Simulation summary

| crystal | space group | theory | result |
|---|---|---|---|
| BaLaPd2Sn4 | Amm2, No. 38 | DFT (r2SCAN) | states at Fermi level with spin-orbit coupling 0.40 per eV per atom |
| Ba3NbO9V2 | Cm, No. 8 | r2SCAN+U | bulk over shear modulus 1.53; longitudinal sound speed 6.77 km/s; transverse sound speed 4.00 km/s; mean sound speed 4.43 km/s; Debye temperature 562 K; minimum lattice thermal conductivity 1.5 W/(m K) |
| LaPd4Te2 | P4_2/mnm, No. 136 | DFT (r2SCAN) | plasma frequency 2.40 eV; rms Fermi velocity 2.74 ×10⁵ m/s; resistivity times mean free path 27.5 ×10⁻¹⁶ Ω m²; lowest plasma frequency 1.62 eV; highest plasma frequency 3.47 eV; resistivity times mean free path along best axis 15.4 ×10⁻¹⁶ Ω m² |
| YScPdAg | P4mm | DFT (r2SCAN) | states at the Fermi level 0.77 per eV per atom |
| Co2NNb4 | Fd-3m, No. 227 | DFT (r2SCAN) | quadrupole coupling size (N) 0.037 MHz; highest NQR line (N) 0.027 MHz |
| BrCrF6 | P2_1, No. 4 | hybrid DFT (HSE06) | theoretical least direct gap 4.93 eV |
| AuBaPd2 | R-3m, No. 166 | DFT (r2SCAN) | field gradient Vzz (Pd) -11.4 ×10²¹ V/m²; field gradient's asymmetry (Pd) 0.53; quadrupole coupling size (Pd) 183 MHz; highest NQR line (Pd) 52.2 MHz |
| Ga2P2Sr | P2_1/c, No. 14 | r2SCAN shifted to the HSE06 gap | refractive index at 589 nm (nearly perpendicular to the bc plane) 3.60; refractive index at 589 nm (at 5° from c) 3.96; refractive index at 589 nm (along b) 4.21 |
| CoNa3O8Sc3 | R-3m, No. 166 | r2SCAN+U | electron mass (in the ab plane) 1.4 m_e; electron mass (along c) 2.7 m_e |
| CsF3V | Pm-3m, No. 221 | r2SCAN+U | energy above hull 11 meV/atom; density 5.09 g/cm³ |
| K3UPu2S6 | C2/m | r2SCAN+rVV10 | electrons per atom (filled shells, K 3p) 6.0; band centre from the valence band top (filled shells, K 3p) -14.81 eV; electrons per atom (filled shells, U 6d) 2.1; electrons per atom (filled shells, U 5f) 3.0; band centre from the valence band top (filled shells, U 5f) -0.60 eV; electrons per atom (filled shells, Pu 6d) 2.0 |
| LaAu2 | P6/mmm | DFT (r2SCAN) | mean Bader basin volume (La) 21.7 Å³; mean Bader basin volume (Au) 25.6 Å³ |
| Br6Cs2TlV | Fm-3m, No. 225 | r2SCAN+U+rVV10 | formation energy -1.46 eV/atom |
| Ba2InPd6Si | R-3m, No. 166 | DFT (r2SCAN) | nearest neighbours (Pd–Si) 2.37 Å; nearest neighbours (Pd–In) 2.67 Å; nearest neighbours (Ba–Pd) 3.32 Å |
| Ir6RuW | P4/mmm, No. 123 | DFT (r2SCAN) | interband ε2 (3 eV) 26; interband ε2 (5 eV) 10 |
| C16H20NiO10 | P-1 | hybrid DFT (HSE06) | theoretical least direct gap 3.79 eV |